Simulation summary

At the r2SCAN+rVV10 level, K$_{3}$SbCl$_{7}$ (Cm) shows a nearest-neighbour Sb–Cl distance of 2.47 angstrom and a nearest-neighbour K–Cl distance of 2.93 angstrom.
At the r²SCAN level, Ga$_{2}$Ru$_{3}$Y$_{5}$ (I2$_{1}$3) shows a modulus of elasticity in shear of 36.7 GPa, an elastic modulus of 96.8 GPa, a Poisson ratio of 0.32, a ρ of 6.70 g/cm3, a bulk modulus of 88.6 GPa and an elastic anisotropy index Aᵁ of 0.00.
According to r²SCAN, YNi4P2 (P42/mnm) has a stiffness coefficient c$_{11}$ of 264 GPa, a stiffness coefficient c$_{12}$ of 130 GPa, a stiffness coefficient c$_{13}$ of 141 GPa, a stiffness coefficient c$_{33}$ of 291 GPa, a stiffness coefficient c$_{44}$ of 101 GPa and a stiffness coefficient c$_{66}$ of 93.3 GPa.
At the HSE06 level, Dy1 O2 Sc1 Se1 (#11) (remark: 4f levels left out) shows a calculated band gap E$_{g}$ of 3.2 eV.
According to r²SCAN, SnCuPd$_{2}$ (Pmmn) has a N(E$_{F}$) with SOC of 0.39 per eV per atom.
According to r²SCAN, AlRhTm (Pnma) has a B$_{0}$ of 122 GPa.
At the r2SCAN+U level, Cr$_{2}$CaBa$_{2}$O$_{6}$ (I4/mmm) shows a splitting between the top valence band and the next same-spin band of 0.07 eV.
According to r2SCAN+rVV10, Pt2IrS6 (C2/m) has an unscreened Drude plasma energy of 1.78 eV, an unscreened plasma energy (minimum over polarisation directions) of 1.13 eV, a lowest plasmon energy ħω_pl of 21.95 eV, a solar absorptance of an opaque sample of 64 %, a visible light transmittance of a 10 nm film of 38 % and a hyperbolic window width of 0.00 eV.